First-principles data

Compound  Space group  System  Method  Result
tetragonal CsNb4S4Ta26  #123  -  DFT-r2SCAN  volume 19.3 Å³/atom
triclinic Se4SnTe8Zn11  #1  -  DD-r2SCANH with spin-orbit coupling  excess of the least direct gap over the band gap by DD-r2SCANH 0.48 eV
ZrRe2  R-3m  (10-17) surface  DFT-r2SCAN  surface energy 3.05 J/m2
orthorhombic NiPd2Si3 (112)  #62  spin polarisation off  DFT-r2SCAN  surface energy 1.46 J/m2
Zr6Os4Hg3  I4/mmm  compare: mixture  DFT-PBEsol  volume in PBEsol 18.68 Å³ per atom; formation energy in PBEsol -0.405 eV per atom
monoclinic HfO6Ti2  #15  -  DFT-r2SCAN  electron self-trapping energy 0.05 eV; depth of the self-trapped electron's level 0.63 eV
tetragonal MoNbO4 (100)  #109  -  DFT-r2SCAN  surface energy 0.99 J/m2
orthorhombic In2Ni3Sb  #63  -  DFT-r2SCAN  density 8.52 g/cm³; energy above competing phases 70 meV/atom; cohesive energy 3.72 eV/atom; states at Fermi level 0.47 per eV per atom
tetragonal Ni2P2Sc  #139  -  DFT-r2SCAN  net magnetic moment 0.00 μB/atom
monoclinic MnO4V  #15  -  r2SCAN+U  net magnetic moment 0.00 μB/atom
monoclinic N6Y2Zr3  #12  -  DFT-r2SCAN  formation energy -1.84 eV/atom
monoclinic SbTe2  #12  -  r2SCAN+D4  bulk modulus 21 GPa